DFT results

compound	system	theory	remark	adsorption energy, defined as E(adsorbate/surface) − E(surface) − E(free adsorbate) [eV]
In(EtCp) adsorbed on α-cristobalite SiO2(101) with 4.9 single silanols per nm²	coverage 0.61 per nm², intact	ωB97M-V//r2SCAN+rVV10	the same calculation in r2SCAN+rVV10 missed its lab check	-0.80